Relaxed structures from a DFT study of interstitial O near the interface of SiO2 on Si3N4

They can include metastable forms and reference structures, such as a clean host or a free molecule. Learned potentials proposed many of the starting structures, and made any amorphous part.

A periodic cell (H11N81O76Si97, charge -2), relaxed in r2SCAN:
265
Lattice="11.3 0 0 0 11.3 0 0.0291 0.0511 25.4063" pbc="T T T"
O 11.114 3.02 0.098
Si 7.017 8.581 0.236
O 9.174 5.867 0.299
O 6.924 10.177 0.322
O 10.515 10.575 0.28
Si 9.715 2.304 0.408
N 1.936 6.553 0.366
N 10.886 7.916 0.502
N 4.273 8.334 0.713
O 5.052 5.902 0.771
N 1.899 9.387 0.758
Si 5.646 11.011 0.879
Si 6.209 4.82 1.089
N 8.455 3.164 1.199
Si 1.983 1.434 1.257
Si 3.595 3.949 1.392
Si 10.118 6.633 1.375
N 6.342 1.093 1.568
O 3.092 0.383 1.697
N 9.378 0.956 1.731
N 5.194 3.562 1.777
N 6.672 7.971 1.83
Si 10.709 11.219 1.804
Si 7.879 1.649 1.939
O 2.677 2.732 1.925
N 0.02 5.546 2.001
Si 1.637 6.214 1.967
N 0.65 1.077 2.242
Si 5.068 8.506 2.243
N 2.851 5.105 2.388
N 7.224 5.31 2.406
N 5.111 10.193 2.431
Si 1.484 9.297 2.487
Si 5.654 2.168 2.732
Si 8.177 3.918 2.713
H 10.474 9.109 2.78
N 11.145 9.872 2.782
Si 7.454 6.948 2.929
N 9.216 7.134 2.874
Si 3.836 11.127 3
N 1.571 7.632 3.055
N 7.242 2.571 3.341
Si 11.067 4.703 3.463
H 3.505 7.372 3.504
N 2.511 10.148 3.622
N 9.58 3.933 3.711
N 4.462 7.66 3.658
N 4.522 1.296 3.791
Si 0.729 1.814 3.825
N 0.942 3.535 3.82
Si 2.46 4.321 3.845
H 9.715 1.704 3.922
N 10.49 1.397 4.488
Si 9.701 6.783 4.517
N 11.216 6.098 4.65
N 6.863 7.397 4.569
Si 1.395 7.008 4.702
N 2.456 5.748 4.759
N 2.016 1.207 4.881
N 3.489 3.595 5.02
Si 3.591 1.933 5.127
N 8.514 5.598 5.141
Si 5.268 7.292 5.113
Si 1.921 10.772 5.095
H 7.462 2.491 5.161
Si 9.083 4.041 5.405
N 0.349 10.478 5.682
Si 10.309 0.38 5.778
N 9.28 7.849 5.832
N 8.075 2.764 5.944
Si 7.819 6.878 5.911
Si 3.347 5.055 5.964
N 4.901 5.746 6.025
N 1.888 7.772 6.222
H 10.941 4.958 6.317
N 3.073 10.216 6.302
N 8.937 10.752 6.278
H 5.556 10.748 6.449
N 10.246 4.275 6.606
N 5.094 8.339 6.553
N 4.177 1.602 6.748
Si 3.382 8.59 6.805
Si 9.306 9.143 6.876
Si 4.284 11.2 7.003
N 10.752 0.906 7.328
N 2.314 5.223 7.392
Si 5.825 5.331 7.421
N 7.043 6.607 7.404
Si 0.379 10.693 7.378
Si 7.485 2.54 7.53
N 6.085 3.596 7.665
Si 1.856 6.849 7.731
Si 6.351 8.184 7.84
N 7.714 9.22 7.752
Si 8.001 10.95 7.752
N 6.819 0.921 7.941
N 10.769 9.344 7.953
Si 4.695 2.612 8.117
N 1.641 0.255 8.18
Si 10.278 3.828 8.209
N 0.615 3.199 8.294
N 3.193 7.739 8.338
Si 0.545 1.54 8.426
N 8.94 2.762 8.508
Si 1.98 4.114 8.637
N 4.234 10.89 8.736
N 4.937 5.585 8.849
N 3.289 3.149 8.927
N 0.602 7.001 8.938
N 8.894 11.213 9.205
Si 5.682 0.422 9.257
Si 0.24 8.649 9.291
Si 4.318 7.049 9.44
N 10.227 4.908 9.547
N 5.639 8.182 9.469
Si 2.609 11 9.453
Si 9.409 1.517 9.601
H 5.312 5.023 9.604
N 5.117 1.908 9.745
N 1.698 9.58 9.877
N 11.094 1.325 9.992
H 9.357 4.913 10.057
N 1.705 4.872 10.175
Si 0.246 5.783 10.179
N 6.478 10.686 10.32
Si 3.574 2.324 10.438
N 2.423 1.018 10.699
Si 8.065 11.211 10.688
Si 5.871 9.17 10.843
N 10.892 8.718 10.89
N 8.44 1.614 11.005
N 3.877 6.508 11.039
H 8.78 7.085 11.025
Si 0.653 0.891 11.383
Si 2.925 5.042 11.355
Si 1.167 9.235 11.463
N 3.644 3.49 11.745
N 11.145 6.276 11.821
Si 9.957 7.57 11.758
O 7.036 8.761 11.942
N 4.464 9.187 11.918
Si 3.755 7.651 12.317
N 0.945 10.696 12.282
N 8.694 10.78 12.257
N 2.024 8.021 12.388
Si 9.067 1.192 12.516
N 10.772 1.601 12.618
O 2.218 5.428 12.784
Si 1.131 6.623 12.912
O 5.576 4.733 12.955
Si 7.428 9.951 13.022
N 6.072 11.067 13.059
Si 4.493 3.535 13.286
N 9.576 8.168 13.324
Si 4.597 10.243 13.327
H 10.156 8.971 13.549
O 3.259 11.142 13.542
O 5.381 2.242 13.623
O 8.015 1.648 13.701
N 4.619 7.05 13.771
Si 1.696 10.749 13.803
Si 5.97 5.959 13.934
O 7.418 6.743 13.897
Si 6.484 1.146 13.986
Si 0.097 1.86 14.159
O 1.181 3.045 14.217
O 0.788 6.875 14.486
Si 8.376 7.93 14.528
O 0.899 0.54 14.65
O 3.572 3.719 14.66
O 1.521 9.411 14.655
N 7.542 9.438 14.676
N 4.815 9.527 14.908
O 10.223 2.12 15.213
O 6.146 5.145 15.338
Si 4.469 7.901 15.272
Si 1.48 8.007 15.435
O 6.356 0.523 15.497
Si 2.22 3.243 15.462
Si 6.238 10.182 15.66
O 2.991 7.61 15.844
O 9.069 7.703 15.964
O 2.394 1.828 16.295
O 5.553 7.349 16.377
O 1.472 4.31 16.473
Si 10.188 1.903 16.811
O 10.438 5.709 16.816
Si 6.255 5.91 16.757
O 0.702 8.232 16.815
O 8.69 1.454 17.141
Si 9.248 6.719 17.235
O 0.047 0.887 17.271
O 6.042 9.942 17.258
Si 1.657 0.833 17.419
Si 0.141 4.583 17.412
O 7.759 6.053 17.351
O 10.502 3.286 17.539
O 1.938 10.504 17.499
O 5.415 5.02 17.772
Si 1.173 9.162 18.078
Si 7.914 1.708 18.536
O 4.587 2.728 18.595
O 7.215 3.171 18.564
O 9.639 7.428 18.642
O 6.755 0.646 18.703
Si 5.739 10.725 18.664
O 2.176 1.501 18.796
Si 5.749 3.833 18.819
O 11.078 9.616 18.765
O 4.293 0.113 18.891
O 0.526 4.972 18.902
O 2.06 8.186 19.043
Si 3.707 1.575 19.336
Si 9.928 8.764 19.54
O 9.011 1.404 19.668
O 8.508 9.514 19.686
O 5.985 9.746 19.927
O 5.771 4.552 20.249
O 3.783 6.344 20.153
Si 2.445 7.258 20.353
Si 0.668 4.821 20.514
O 1.795 3.708 20.75
Si 7.345 9.75 20.819
O 3.712 1.953 20.896
O 1.22 6.315 20.87
Si 4.789 5.491 21.144
O 10.489 8.624 21.054
Si 8.942 0.892 21.212
O 10.587 4.394 21.273
O 7.636 11.231 21.449
O 2.795 8.268 21.538
O 10.216 11.255 21.525
Si 2.955 3.143 21.747
O 7.292 8.597 21.936
O 8.918 2.294 21.999
O 3.941 4.427 22.016
O 5.736 6.479 21.993
Si 10.798 9.861 22.105
O 1.091 10.095 22.228
Si 10.022 3.401 22.48
Si 2.106 8.965 22.802
Si 6.819 7.328 22.861
O 11.237 2.534 23.04
O 2.406 2.57 23.092
O 8.114 6.418 23.22
O 10.115 9.44 23.491
O 9.273 4.234 23.64
O 1.162 8.016 23.728
O 3.264 9.393 23.779
O 1.303 4.621 23.975
O 3.711 6.443 23.975
Si 1.1 2.886 24.156
Si 8.399 5.339 24.418
N 6.173 7.78 24.374
H 9.212 1.684 24.621
Si 2.525 5.464 24.619
O 6.981 4.798 25.021
O 1.732 1.646 25.115
Si 4.747 7.121 25.079
Si 10.027 9.21 25.093
O 3.368 4.22 25.243
N 4.5 11.103 25.165
O 8.601 8.515 25.299
Si 3.537 9.8 25.35
Si 1.221 8.06 25.363

A periodic cell (H11N81O76Si97), relaxed in r2SCAN:
265
Lattice="11.3 0 0 0 11.3 0 0.0291 0.0511 25.4063" pbc="T T T"
O 6.503 10.193 0.089
Si 6.892 8.626 0.202
N 1.796 6.402 0.324
Si 3.067 9.693 0.266
O 4.39 0.474 0.431
O 9.006 5.842 0.371
N 10.703 7.796 0.401
O 10.449 10.541 0.359
Si 9.707 2.299 0.726
N 4.168 8.424 0.739
O 5.001 5.967 0.776
O 11.194 2.927 0.924
N 1.594 9.151 0.871
Si 1.23 1.93 1.037
Si 6.123 4.83 1.077
Si 5.704 11.058 1.149
N 3.181 11.219 1.076
Si 3.512 3.801 1.314
N 8.412 3.173 1.367
Si 10.003 6.58 1.407
N 6.471 1.072 1.73
O 2.601 2.511 1.663
N 5.13 3.516 1.712
N 6.609 8.038 1.814
N 9.349 0.922 1.868
Si 10.637 11.113 1.905
N 11.21 5.494 2.022
Si 1.544 6.092 1.957
N 0.701 0.855 2.237
Si 7.915 1.693 2.195
N 2.743 4.935 2.324
Si 5.007 8.511 2.292
N 7.1 5.346 2.417
N 5.094 10.196 2.527
Si 1.279 9.148 2.579
Si 5.591 2.183 2.731
Si 8.06 3.993 2.844
Si 3.654 11.095 2.81
Si 7.377 6.983 2.932
N 9.143 7.123 2.883
H 10.244 9.031 2.923
N 10.968 9.744 2.877
N 1.501 7.509 3.081
N 7.107 2.657 3.473
Si 11.005 4.615 3.485
H 3.453 7.317 3.504
N 2.378 10.144 3.507
N 4.317 1.295 3.584
N 4.401 7.632 3.662
Si 0.726 1.693 3.828
N 0.904 3.424 3.757
N 9.515 3.873 3.787
Si 2.413 4.238 3.845
H 9.778 1.96 4.169
N 10.485 1.305 4.468
Si 9.647 6.731 4.524
N 6.811 7.423 4.56
N 2.42 5.664 4.729
N 11.152 6.008 4.659
Si 1.339 6.905 4.737
N 1.991 1.126 4.881
N 3.461 3.527 4.995
Si 3.549 1.863 5.086
N 8.409 5.571 5.096
Si 5.223 7.26 5.13
Si 1.899 10.701 5.09
H 7.445 2.497 5.223
Si 9.032 4.059 5.494
N 0.331 10.418 5.673
Si 10.287 0.318 5.785
N 9.254 7.793 5.833
Si 7.766 6.87 5.904
N 8.097 2.722 5.989
Si 3.32 4.993 5.956
N 4.869 5.697 5.998
N 1.855 7.697 6.215
N 3.071 10.14 6.242
N 8.921 10.69 6.273
H 10.799 5.107 6.444
H 5.56 10.679 6.404
N 5.061 8.292 6.558
N 4.189 1.53 6.671
N 10.134 4.392 6.717
Si 3.352 8.526 6.808
Si 9.293 9.089 6.891
Si 4.288 11.129 6.961
N 10.734 0.853 7.323
N 2.291 5.168 7.372
Si 5.793 5.285 7.413
N 7.004 6.568 7.388
Si 0.363 10.643 7.38
Si 7.475 2.498 7.565
N 6.062 3.552 7.635
Si 1.831 6.788 7.746
N 7.697 9.169 7.747
Si 7.989 10.904 7.753
N 6.806 0.875 7.921
Si 6.329 8.144 7.855
N 10.763 9.285 7.948
Si 4.677 2.551 8.077
N 1.636 0.214 8.151
N 0.578 3.166 8.269
Si 10.245 3.812 8.279
N 3.165 7.689 8.332
Si 0.532 1.5 8.414
N 8.93 2.721 8.531
Si 1.959 4.062 8.629
N 4.224 10.844 8.692
N 4.905 5.546 8.837
N 3.262 3.077 8.876
N 0.58 6.942 8.944
Si 5.67 0.375 9.236
N 8.885 11.17 9.198
Si 0.237 8.601 9.301
Si 4.301 7.014 9.444
Si 2.602 10.965 9.435
N 5.619 8.149 9.467
Si 9.41 1.467 9.607
N 10.219 4.856 9.636
H 5.281 4.978 9.59
N 5.106 1.866 9.704
N 1.696 9.544 9.868
N 11.096 1.277 9.982
N 1.716 4.828 10.168
H 9.402 4.778 10.223
Si 0.253 5.738 10.22
N 6.47 10.651 10.302
Si 3.574 2.293 10.416
N 2.425 0.986 10.677
Si 8.056 11.178 10.686
Si 5.865 9.143 10.846
N 10.902 8.682 10.893
N 8.439 1.578 11.001
N 3.869 6.493 11.037
H 8.796 7.042 11.056
Si 0.658 0.86 11.382
Si 2.934 5.019 11.355
Si 1.175 9.209 11.468
N 3.677 3.473 11.712
Si 9.975 7.539 11.777
N 11.171 6.251 11.853
O 7.039 8.74 11.932
N 4.463 9.184 11.913
N 8.709 10.748 12.24
Si 3.766 7.642 12.318
N 0.951 10.672 12.284
N 2.037 8.01 12.405
Si 9.086 1.161 12.508
N 10.786 1.591 12.607
O 2.239 5.41 12.786
O 5.614 4.744 12.924
Si 1.157 6.609 12.945
Si 7.436 9.936 13.007
N 6.089 11.066 13.041
Si 4.539 3.538 13.255
N 9.622 8.164 13.331
Si 4.607 10.252 13.32
H 10.19 8.983 13.53
O 3.26 11.138 13.536
O 5.426 2.248 13.599
O 8.055 1.623 13.702
N 4.658 7.055 13.753
Si 1.7 10.743 13.811
Si 6.013 5.965 13.91
O 7.464 6.751 13.895
Si 6.515 1.143 13.972
Si 0.123 1.885 14.141
O 1.226 3.057 14.17
O 0.841 6.869 14.525
Si 8.419 7.942 14.526
O 0.899 0.549 14.641
O 3.617 3.741 14.622
O 1.528 9.416 14.687
N 7.571 9.44 14.656
N 4.844 9.548 14.902
O 10.279 2.215 15.213
Si 4.519 7.918 15.247
O 6.193 5.156 15.317
Si 2.261 3.273 15.414
O 6.387 0.527 15.486
Si 1.534 8.009 15.467
Si 6.285 10.184 15.637
O 3.054 7.619 15.845
O 9.121 7.76 15.968
O 2.436 1.851 16.235
O 5.642 7.4 16.327
O 1.523 4.336 16.45
Si 6.331 5.964 16.708
Si 10.247 1.988 16.807
O 10.501 5.765 16.811
O 0.807 8.221 16.886
O 8.752 1.534 17.144
Si 9.305 6.768 17.227
O 6.164 9.941 17.245
O 0.086 0.947 17.261
O 7.827 6.08 17.325
Si 1.693 0.878 17.363
Si 0.212 4.648 17.401
O 1.966 10.555 17.48
O 10.585 3.347 17.581
O 5.465 5.134 17.748
Si 1.213 9.235 18.101
O 4.682 2.782 18.335
Si 7.97 1.776 18.529
O 7.276 3.241 18.563
Si 5.83 10.757 18.612
O 4.373 0.149 18.732
O 6.83 0.691 18.702
O 2.26 1.562 18.723
Si 5.798 3.897 18.718
O 9.669 7.481 18.651
O 11.091 9.685 18.743
O 0.602 5.11 18.887
Si 3.831 1.634 19.105
O 2.093 8.376 19.188
Si 9.963 8.823 19.531
O 9.049 1.486 19.69
O 8.544 9.565 19.734
O 6.017 9.825 19.931
O 5.734 4.584 20.174
O 3.836 6.527 20.192
Si 0.744 4.951 20.489
Si 2.509 7.438 20.466
O 3.95 2.103 20.645
O 1.853 3.791 20.693
Si 7.366 9.824 20.836
O 1.317 6.418 20.934
O 10.554 8.704 21.049
Si 4.838 5.582 21.076
Si 8.96 0.973 21.223
O 10.664 4.513 21.277
Si 3.14 3.217 21.489
O 7.657 11.306 21.476
O 10.226 11.337 21.583
O 2.892 8.42 21.708
O 8.954 2.386 22.02
O 3.989 4.519 21.968
O 5.794 6.512 21.966
O 7.288 8.682 21.985
Si 10.809 9.928 22.115
O 1.093 10.211 22.309
Si 10.044 3.519 22.448
O 2.655 2.405 22.772
Si 6.814 7.385 22.859
Si 2.148 9.158 22.927
O 11.279 2.636 22.987
O 8.084 6.462 23.281
O 10.134 9.457 23.499
Si 1.411 2.874 23.659
O 9.333 4.306 23.678
O 1.473 4.556 23.732
O 1.251 8.082 23.758
O 3.669 6.525 23.977
O 3.135 9.824 24.035
Si 8.332 5.333 24.432
N 6.096 7.806 24.361
Si 2.561 5.449 24.557
H 9.547 1.864 24.769
O 1.533 1.804 24.871
O 6.916 4.745 25.018
Si 4.687 7.184 25.093
Si 9.961 9.219 25.083
O 3.405 4.209 25.168
Si 1.041 7.891 25.347
O 8.468 8.729 25.304

A periodic cell (H11N81O76Si97), relaxed in r2SCAN:
265
Lattice="11.3 0 0 0 11.3 0 0.0291 0.0511 25.4063" pbc="T T T"
Si 3.303 9.615 0.069
O 6.496 10.136 0.094
Si 6.936 8.58 0.208
O 9.051 5.902 0.341
N 1.837 6.468 0.325
O 10.506 10.602 0.332
N 4.026 11.154 0.341
N 10.79 7.886 0.449
Si 9.623 2.249 0.673
N 4.236 8.302 0.707
O 5.036 5.883 0.758
N 1.778 9.3 0.799
O 11.075 2.946 0.892
Si 1.163 2.05 1.091
Si 6.163 4.765 1.08
Si 5.568 10.948 1.095
N 8.306 3.104 1.294
Si 3.496 3.883 1.364
Si 10.042 6.631 1.397
O 3.312 0.427 1.49
N 6.265 1.042 1.65
N 9.258 0.871 1.832
O 2.474 2.697 1.774
N 5.098 3.507 1.758
N 6.633 7.985 1.813
Si 10.633 11.154 1.894
N 11.241 5.532 2.002
Si 1.563 6.168 1.958
Si 7.779 1.605 2.087
N 0.652 0.939 2.258
Si 5.012 8.427 2.282
N 2.783 5.053 2.372
N 7.133 5.294 2.422
Si 1.38 9.241 2.533
N 5.055 10.11 2.552
Si 5.535 2.161 2.775
Si 8.061 3.908 2.804
N 11.045 9.788 2.828
Si 7.4 6.943 2.939
N 9.159 7.132 2.878
H 10.358 9.042 2.874
N 1.514 7.588 3.048
Si 3.755 11.119 2.993
N 7.104 2.561 3.426
Si 10.996 4.667 3.468
H 3.589 7.005 3.463
N 2.406 10.201 3.564
N 9.508 3.887 3.741
N 4.416 7.551 3.653
N 4.387 1.284 3.777
N 0.884 3.485 3.785
Si 0.703 1.751 3.86
Si 2.397 4.295 3.862
H 9.712 1.893 4.098
N 10.458 1.334 4.478
Si 9.659 6.772 4.527
N 11.168 6.063 4.637
N 6.826 7.412 4.565
N 2.418 5.721 4.75
Si 1.353 6.977 4.713
N 1.963 1.181 4.921
N 3.433 3.57 5.019
N 8.449 5.596 5.113
Si 5.239 7.255 5.137
Si 1.878 10.749 5.122
Si 3.523 1.913 5.173
H 7.418 2.496 5.217
Si 9.035 4.059 5.46
N 0.31 10.449 5.687
Si 10.27 0.352 5.8
N 9.256 7.831 5.837
Si 7.784 6.883 5.916
N 8.063 2.755 5.975
Si 3.309 5.036 5.975
N 4.872 5.71 6.016
N 1.85 7.749 6.213
N 3.062 10.188 6.267
N 8.904 10.726 6.285
H 10.861 5.035 6.379
H 5.538 10.729 6.431
N 5.061 8.316 6.544
N 4.156 1.579 6.747
N 10.18 4.336 6.657
Si 3.352 8.563 6.803
Si 9.282 9.124 6.897
Si 4.27 11.173 7
N 10.726 0.888 7.334
N 2.28 5.205 7.386
Si 5.795 5.309 7.429
N 7.006 6.592 7.396
Si 0.347 10.673 7.394
Si 7.466 2.524 7.564
N 6.061 3.579 7.666
Si 1.821 6.831 7.741
N 7.687 9.198 7.754
Si 7.973 10.932 7.765
N 6.792 0.906 7.938
Si 6.323 8.169 7.854
N 10.745 9.319 7.959
Si 4.674 2.594 8.128
N 1.624 0.237 8.167
Si 10.251 3.825 8.248
N 0.587 3.189 8.279
N 3.163 7.722 8.328
Si 0.528 1.527 8.428
N 8.925 2.746 8.521
Si 1.955 4.098 8.644
N 4.214 10.868 8.723
N 4.902 5.576 8.846
N 3.264 3.13 8.919
N 0.573 6.979 8.941
N 8.876 11.197 9.204
Si 5.659 0.403 9.26
Si 0.224 8.631 9.305
Si 4.29 7.042 9.446
N 5.61 8.175 9.468
Si 2.589 10.987 9.453
Si 9.399 1.497 9.61
N 10.208 4.892 9.589
H 5.274 5.015 9.605
N 5.095 1.89 9.74
N 1.683 9.566 9.875
N 11.083 1.306 9.99
H 9.37 4.837 10.149
N 1.696 4.86 10.177
Si 0.234 5.767 10.205
N 6.464 10.672 10.314
Si 3.558 2.317 10.443
N 2.408 1.01 10.69
Si 8.049 11.201 10.692
N 10.886 8.707 10.895
Si 5.857 9.162 10.851
N 8.428 1.604 11.005
N 3.858 6.511 11.04
H 8.776 7.07 11.044
Si 0.642 0.881 11.389
Si 2.917 5.038 11.362
Si 1.16 9.227 11.471
N 3.654 3.492 11.735
N 11.146 6.269 11.839
Si 9.955 7.56 11.77
O 7.031 8.757 11.936
N 4.455 9.195 11.922
N 8.696 10.771 12.248
Si 3.751 7.655 12.323
N 0.94 10.69 12.285
N 2.02 8.021 12.399
Si 9.069 1.185 12.515
N 10.771 1.603 12.613
O 2.218 5.426 12.79
O 5.598 4.753 12.931
Si 1.132 6.621 12.93
Si 7.428 9.95 13.014
N 6.078 11.075 13.054
Si 4.522 3.551 13.271
N 9.605 8.178 13.328
Si 4.599 10.258 13.333
H 10.173 8.997 13.529
O 3.253 11.146 13.545
O 5.404 2.257 13.614
O 8.034 1.643 13.707
N 4.64 7.064 13.761
Si 1.692 10.75 13.809
Si 5.999 5.977 13.912
O 7.448 6.764 13.888
Si 6.497 1.154 13.985
Si 0.108 1.878 14.147
O 1.212 3.048 14.178
O 0.807 6.872 14.509
Si 8.407 7.947 14.526
O 0.888 0.546 14.648
O 3.6 3.753 14.638
O 1.517 9.416 14.67
N 7.565 9.448 14.661
N 4.835 9.55 14.917
O 10.256 2.182 15.216
O 6.189 5.168 15.316
Si 4.496 7.92 15.259
Si 2.249 3.26 15.421
Si 1.505 8.009 15.445
O 6.375 0.533 15.497
Si 6.281 10.188 15.645
O 3.022 7.622 15.841
O 9.109 7.744 15.964
O 2.443 1.835 16.233
O 5.602 7.389 16.351
O 1.49 4.304 16.456
Si 6.311 5.959 16.718
Si 10.233 1.939 16.807
O 10.477 5.742 16.818
O 0.753 8.226 16.847
O 8.758 1.435 17.16
Si 9.29 6.757 17.229
O 0.099 0.931 17.265
O 7.803 6.09 17.342
O 6.182 9.934 17.253
Si 1.705 0.854 17.358
Si 0.171 4.605 17.397
O 1.975 10.527 17.464
O 10.524 3.317 17.565
O 5.459 5.09 17.741
Si 1.215 9.204 18.07
O 4.695 2.739 18.361
Si 7.98 1.736 18.536
O 7.295 3.206 18.514
O 9.677 7.468 18.648
Si 5.842 10.727 18.63
O 4.378 0.103 18.748
O 2.273 1.526 18.722
Si 5.82 3.856 18.706
O 6.829 0.671 18.75
O 11.122 9.662 18.763
O 0.574 5.021 18.888
Si 3.839 1.59 19.122
O 2.106 8.279 19.091
Si 9.981 8.802 19.534
O 9.054 1.484 19.711
O 8.569 9.558 19.724
O 6.04 9.789 19.944
O 3.858 6.432 20.111
O 5.793 4.54 20.166
Si 2.519 7.334 20.361
Si 0.741 4.873 20.484
O 3.946 2.042 20.667
O 1.853 3.72 20.706
Si 7.397 9.795 20.837
O 1.326 6.345 20.88
Si 4.868 5.538 21.041
O 10.56 8.671 21.056
Si 8.992 0.942 21.235
O 10.672 4.455 21.297
Si 3.154 3.176 21.502
O 7.697 11.268 21.495
O 2.889 8.313 21.592
O 10.276 11.314 21.561
O 4.014 4.484 21.936
O 5.805 6.495 21.931
O 7.333 8.641 21.973
O 8.991 2.335 22.064
Si 10.85 9.904 22.104
O 1.147 10.15 22.266
Si 10.077 3.473 22.486
O 2.692 2.41 22.822
Si 6.857 7.334 22.827
Si 2.18 9.038 22.822
O 11.322 2.607 23.03
O 8.124 6.396 23.224
O 10.173 9.472 23.501
Si 1.448 2.893 23.701
O 9.379 4.265 23.72
O 1.476 4.577 23.736
O 1.252 8.053 23.73
O 3.304 9.564 23.848
O 3.714 6.475 23.955
Si 8.374 5.322 24.428
N 6.177 7.732 24.353
Si 2.559 5.473 24.566
H 9.494 1.788 24.723
O 1.579 1.876 24.958
O 6.959 4.733 25.014
Si 4.764 7.093 25.063
Si 10.007 9.266 25.091
O 3.366 4.219 25.207
Si 1.124 7.985 25.344
O 8.519 8.755 25.334
